{"formula": "Ta3C", "sg": "C2/m, No. 12", "xc": "DFT-r2SCAN", "crystallographic density Dx [g/cm³]": 15.19, "energy above the convex hull of competing phases [meV per atom]": 120, "crystal binding energy relative to isolated atoms [eV atom⁻¹]": 8.28, "electronic density of states at the Fermi level N(EF) [per eV per atom]": 0.44}
{"formula": "Mg2Ru2Si", "sg": "C2/c, No. 15", "xc": "DFT-r2SCAN", "crystallographic density Dx [g/cm³]": 5.54, "energy above the convex hull of competing phases [meV per atom]": 168, "crystal binding energy relative to isolated atoms [eV atom⁻¹]": 4.34, "electronic density of states at the Fermi level N(EF) [per eV per atom]": 0.53}
{"formula": "LiB13C2", "sg": "Imma", "xc": "rev-vdW-DF2", "crystallographic density Dx [g/cm³]": 2.31, "energy above the convex hull of competing phases [meV per atom]": -13}
{"formula": "Sc2Ti5B8C3", "sg": "P3m1, No. 156", "xc": "DFT-r2SCAN", "crystallographic density Dx [g/cm³]": 4.35, "energy above the convex hull of competing phases [meV per atom]": 42, "crystal binding energy relative to isolated atoms [eV atom⁻¹]": 6.73, "electronic density of states at the Fermi level N(EF) [per eV per atom]": 0.22}
{"formula": "Nb2Ru2Ir", "sg": "P4/m, No. 83", "xc": "DFT-r2SCAN", "crystallographic density Dx [g/cm³]": 12.48, "crystal binding energy relative to isolated atoms [eV atom⁻¹]": 6.88, "electronic density of states at the Fermi level N(EF) [per eV per atom]": 0.684}
{"formula": "Sc3AlO", "sg": "Pm-3m", "xc": "DFT-r2SCAN", "crystallographic density Dx [g/cm³]": 3.54, "energy above the convex hull of competing phases [meV per atom]": -39, "crystal binding energy relative to isolated atoms [eV atom⁻¹]": 5.27, "electronic density of states at the Fermi level N(EF) [per eV per atom]": 0.64}
{"formula": "ErReB4", "sg": "Pbam, No. 55", "xc": "DFT-r2SCAN", "crystallographic density Dx [g/cm³]": 10.79, "energy above the convex hull of competing phases [meV per atom]": 0, "electronic density of states at the Fermi level N(EF) [per eV per atom]": 0.25}
{"formula": "Zn2GaTaN4", "sg": "I-42m", "xc": "DFT-r2SCAN", "crystallographic density Dx [g/cm³]": 7.45, "energy above the convex hull of competing phases [meV per atom]": 22, "crystal binding energy relative to isolated atoms [eV atom⁻¹]": 4.77}
{"formula": "Ni4Be2Zn", "sg": "I4mm, No. 107", "xc": "DFT-r2SCAN", "crystallographic density Dx [g/cm³]": 7.76, "energy above the convex hull of competing phases [meV per atom]": 17, "crystal binding energy relative to isolated atoms [eV atom⁻¹]": 4.28, "electronic density of states at the Fermi level N(EF) [per eV per atom]": 0.37}
{"formula": "B2 NiAl", "xc": "DFT-r2SCAN", "crystallographic density Dx [g/cm³]": 6.06, "energy above the convex hull of competing phases [meV per atom]": -57, "crystal binding energy relative to isolated atoms [eV atom⁻¹]": 4.80, "electronic density of states at the Fermi level N(EF) [per eV per atom]": 0.39, "experimental value": "density = 5.86 g/cm³"}
{"formula": "Ti4Fe2O", "sg": "Fd-3m, No. 227", "xc": "DFT-r2SCAN", "crystallographic density Dx [g/cm³]": 5.85, "crystal binding energy relative to isolated atoms [eV atom⁻¹]": 5.37, "electronic density of states at the Fermi level N(EF) [per eV per atom]": 0.39}
{"formula": "Hf2Si", "sg": "P6_222, No. 180", "xc": "DFT-r2SCAN", "crystallographic density Dx [g/cm³]": 11.45, "energy above the convex hull of competing phases [meV per atom]": 21, "crystal binding energy relative to isolated atoms [eV atom⁻¹]": 6.57, "electronic density of states at the Fermi level N(EF) [per eV per atom]": 0.39, "experimental value": "Hf2Si (tetragonal, I4/mcm): density = 11.7 g/cm³ (calculated from lattice constants)"}